{"compound": "MoSe2", "space_group": "R-3m", "method": "PBEsol+DMFT", "long-time d-shell moment in the paramagnet (maximum over sites) [μ_B]": 0.092, "max. d-shell μ_inst [μ_B]": 1.796, "quasiparticle mass enhancement": 1.119}
{"compound": "Ga4C2SSe", "space_group": "I-4, No. 82", "method": "DFT-PBEsol", "bulk modulus B [GPa]": 111}
{"compound": "InBiS2", "space_group": "C2/m, No. 12", "method": "DFT-PBEsol", "V/N [Å³/atom]": 25.2}
{"compound": "In4Sb2Se9", "space_group": "Cm, No. 8", "method": "r2SCAN+D3(BJ)", "calculated minimum direct band gap [eV]": 0.855}